Simulation summary

Task: estimate the LDA result for Cd₃Zn₂S₃Se₂ (space group Imm2, #44).
Answer: calculated minimum direct energy gap 0.645 eV

Task: estimate the HSE06 result for the (001) surface of LiCaSb (space group Pnma) (12.3 Å film).
Answer: calculated minimum direct energy gap 1.289 eV

Q: What does HSE06 give for the (1 0 0) facet of cesium rubidium bismuth sulfide (CsRbBi₂S₄) (space group C2, #5) (15.7 Å film)?
A: The calculated minimum direct energy gap is 2.627 eV.

Task: estimate the HSE06 result for the (110) surface of MgCdSSe (space group P4/mmm) (8.2 Å film).
Answer: calculated minimum direct energy gap 1.705 eV

Task: estimate the HSE06 result for the (010) surface of CuVO3 (space group Cm) (6.3 Å film).
Answer: calculated minimum direct energy gap 0.906 eV

Task: estimate the HSE06 result for the (100) surface of InRhO3 (space group Pnma) (5.4 Å film).
Answer: calculated minimum direct energy gap 1.538 eV

Task: estimate the HSE06 result for the (1 1 0) facet of tantalum selenide (Ta₂Se₃) (space group P2₁/m, #11) (11.9 Å film).
Answer: calculated minimum direct energy gap 0.305 eV

Q: What does HSE06 give for the (0 1 0) facet of InGa₃N₂As₂ (space group Cm, #8) (3.6 Å film)?
A: The calculated minimum direct energy gap is 2.671 eV.

Q: What does HISS give for a 2D sheet of magnesium bismuth telluride (MgBi₂Te₄) (space group R-3m, #166) (1 layer)?
A: The calculated minimum direct energy gap is 2.052 eV and the harmonic average of the effective mass of holes over crystal directions is 0.409 m_0.

Task: estimate the HSE06 result for the (1 1 0) facet of calcium tungsten nitride (Ca₂W₂N₅) (space group C2/m, #12) (14.0 Å film).
Answer: calculated minimum direct energy gap 0.673 eV

Q: What does HISS give for the (1 0 0) facet of Mg₂SnSiAs₄ (space group I-4, #82) (6.0 Å film)?
A: The calculated minimum direct energy gap is 2.054 eV.

Task: estimate the HSE06 result for the (001) surface of K2NiF4-type Ca2SiO4 (space group I4/mmm) (11.6 Å film).
Answer: calculated minimum direct energy gap 4.531 eV